Calculated properties

According to r2SCAN, with independent particles, Sc3HfO (space group P4/mmm) has a k_film(193 nm) of 1.53 and a n_film(193 nm) of 1.15.
At the r2SCAN, with independent particles level, B32 CdLi shows a k_film(193 nm) of 1.41, a n_film(193 nm) of 0.40 and an absorber thickness for OD = 3 at λ = 193 nm of 85 nm.